Simulation summary

Crystal	System	Functional	Remark	Result
GaN	nearest-neighbor $\mathrm{P_{N}}$–$\mathrm{Fe_{Ga}}$ pair, charge 0, spin 5/2, about C3v symmetry, nucleus: P with 3 Ga at 2.22 Å and 1 Fe at 2.25 Å, part of the defect, 2.25 Å from the atom with the most spin	DD-PBE0 on HSE06 geometries	-	net spin on the atom (in its Voronoi cell) 0.191 electrons
ordinary-density a-SiO$_2$ constructed with a bond-switching algorithm	reaction Si-O + H2 → Si-H + H-O of one molecule with one Si-O bond, at one 1.62 Å bond picked for a low transition state, with the attacked Si bonded to 4 O, and the leaving O to 2 Si at an angle of 122° to the bond	PBE0-D3(BJ) on r2SCAN+rVV10 geometries	barely checked against measurements; the glass is a bond-switching model; probably about 0.2 eV too low, to judge by coupled cluster on molecules; the attacked bond doesn't fully break	transition-state energy (relative to the free gas and the empty glass) 1.81 eV; activation barrier (from the molecule's lowest state beside the bond) 1.94 eV
bare Au(111)	ordered monolayer of the alcohol C12H26O (R-OH → RO* + ½ H2, R = dodecyl), 5.49 molecules per nm², 2 per cell	rev-vdW-DF2	this kind of calculation missed its lab check; without the herringbone reconstruction	monolayer thickness (from the uncoated surface's top atom to the molecules', not counting H) 15.7 Å
interstitial O near the SiO$_2$/Si$_{0.75}$Ge$_{0.25}$(001) interface, with the Si$_{0.75}$Ge$_{0.25}$ strained to Si	1.8 Å into the Si0.75Ge0.25 from interface 1, bonded to 2 Si at charge 0, bonded to 2 Si at charge -2	HSE	one site in one model; its rebonding leaves an atom further out short of a bond; the defect moves or rebonds away from this site; its depth differs with its charge; this method missed its lab check	effective correlation energy U (charge -1) -2.71 eV
NH$_2$/OH/NH-terminated a-Si$_2$N$_2$O (1.7, 3.4 and 3.4 groups/nm², respectively)	etch step (*N)(*O)2Si(NH2) + HF(g) → (*N)(*O)2SiF + NH3(g) (HF replacing NH2, with a neighbouring group of the surface as the proton's relay), at the Si that starts bonded to O at 1.63, O at 1.64, N at 1.71 and N at 1.72 Å, whose 1.71 Å bond breaks, 1.18 nm² cell	transition-state theory on r2SCAN+rVV10	this method missed its lab check on barriers; its edge-sharing tetrahedra may be unusually reactive; one patch of a glass that a learned potential made; one site of one small amorphous model; the surface is metastable, as it has a lower form	log10 of the rate of crossing the barrier in s⁻¹ (from the gas at 1 Torr, per free site, 250 °C) 2.8; log10 of the rate of crossing the barrier in s⁻¹ (from the gas at 1 Torr, per free site, 600 °C) 1.9; log10 of the rate constant of crossing the barrier in s⁻¹ (from the adsorbed state, 25 °C) -0.9; log10 of the rate constant of crossing the barrier in s⁻¹ (from the adsorbed state, 250 °C) 4.4; log10 of the rate constant of crossing the barrier in s⁻¹ (from the adsorbed state, 600 °C) 7.1
H interstitial close to the Ge(001)/SiO$_2$ interface	1.0 Å into the amorphous SiO2 from interface 2, bonded to 1 O at charge +1, bonded to 1 Ge at charge -1	HSE	one site in one model; a metastable level; its rebonding leaves an atom further out short of a bond; the H stays a proton, with its electrons on the stack's own atoms; its depth differs with its charge; this method missed its lab check; includes rebonding	mass-weighted displacement ΔQ between the charge states (0/-1) 12.5 amu^½ Å
amorphous indium zinc oxide with an atomic In:Zn ratio of 1:2	Zn atom (bonded to 4 O; 3.28 Å from the defect) at interstitial H (charge -1; as H on metal; nearest metals Zn at 1.6 Å, Zn at 1.7 Å, In at 2.8 Å, Zn at 2.8 Å and Zn at 3.3 Å)	r²SCAN	not checked against measurements; a learned potential made the glass; usually not the lowest form at this charge; without the cell's charged background, about 0.2 eV higher per unit of positive charge; with the core hole its sign may differ	initial-state Zn 1s binding-energy shift (relative to its element's mean in the defect-free film) 0.23 eV; initial-state Zn 1s binding-energy shift (relative to the same atom without the defect) -0.20 eV
atomic H adsorbed on Al/Cu-terminated θ-CuAl2(101)	-	rev-vdW-DF2	this method missed its lab check	formation energy (against H2(g)) -0.25 eV
amorphous InGaZnO4 with 6.9 OH per nm²	band of the rock of CH3 bonded to C (mixed with the twist of CH2 bonded to C and Zn; the higher in wavenumber of 2 such; one mode per cell) at the reacting site before the step O-H* + O-ZnEt* → (O)2Zn* + C2H6 (earlier: ZnEt2 binds at O-H and loses Et as C2H6), 1.2 nm² cell	GGA-PBEsol	not checked against measurements; one small patch, and a learned potential made the glass; rough, from few k-points	infrared intensity (per cell, summed over both in-plane directions) 2.8 km/mol
amorphous mixed oxide of indium, gallium and zinc in the atomic proportions 10:1:1	O atom (bonded to 3 In; 2.61 Å from the defect) at an O vacancy (charge 0; the missing O was bonded to 4 In; nearest metals In at 1.5 Å, In at 1.9 Å, In at 2.4 Å, In at 2.6 Å and In at 3.7 Å)	LAK on r2SCAN geometries	such values missed their lab check; a learned potential made the glass; includes a lasting rearrangement of the glass	quadrupole coupling C_Q of ¹⁷O 3.94 MHz
amorphous indium gallium oxide with an atomic In:Ga ratio of 3:1	O atom (bonded to 4 In; 2.77 Å from the defect) at an O vacancy holding one H (charge +1; as H on metal; the missing O was bonded to 3 In and 1 Ga; nearest metals In at 2.0 Å, In at 2.1 Å, Ga at 2.1 Å, In at 2.7 Å and Ga at 3.7 Å)	LAK on r2SCAN geometries	such values missed their lab check; a learned potential made the glass	quadrupole coupling C_Q of ¹⁷O -2.53 MHz
Ir(111), with a quarter layer of O in fcc hollows (2×2)	N atom (bonded to 2 H and C, and to Ir of the surface; donating 2 H bonds to O) of intact adsorbed MeNH2, coverage 0.98 per nm²	PBEsol ΔSCF on r2SCAN+rVV10 geometries	its lab check passed, but had no case like this	core-level N 1s binding energy (from the Fermi level, calibrated to one measured line) 399.91 eV
gaseous Ru(CO)3(N2)	name: tricarbonyl(dinitrogen)ruthenium	G0W0@ωB97X-D3(BJ)//ωB97X-D3(BJ)	not checked against measurements	binding energy of occupied level 7 (counted from the highest, with levels of like energy grouped) 15.6 eV; binding energy of occupied level 8 (counted from the highest, with levels of like energy grouped) 16.0 eV; binding energy of occupied level 9 (counted from the highest, with levels of like energy grouped) 16.8 eV; binding energy of occupied level 10 (counted from the highest, with levels of like energy grouped) 17.4 eV; binding energy of occupied level 11 (counted from the highest, with levels of like energy grouped) 18.8 eV; binding energy of occupied level 12 (counted from the highest, with levels of like energy grouped) 20.5 eV
h-BN	nearest-neighbor $\mathrm{Mg_{B}}$–$\mathrm{B_{N}}$ pair, at the measured lattice, charge +2, spin 1/2, about Cs symmetry, nucleus: B with 3 N at 1.53 to 1.62 Å, part of the defect and with the most spin	HSE	-	net spin on the atom (in its Voronoi cell) 0.459 electrons; net s spin on the atom (in its PAW sphere) 0.042 electrons; net p spin on the atom (in its PAW sphere) 0.226 electrons
interstitial Fe near the interface of SiO2 on Si(001) (model 2)	1.5 Å into the Si from interface 1, bonded to 4 O at charge +2, bonded to 6 Si at charge -2	TASK	one site in one model; includes a wider rearrangement of the stack; the defect moves or rebonds away from this site; a charge may be bound only by the small cell; its depth differs with its charge	effective correlation energy U (charge +1) 0.03 eV
a 3-atom Nb cluster on bare rutile TiO2(110)	-	r2SCAN+rVV10	depends on the slab's thickness; this method missed its lab check; reactions weren't searched for, so a lower one may exist	energy of a form that breaks surface bonds, relative to the lowest intact form -1.08 eV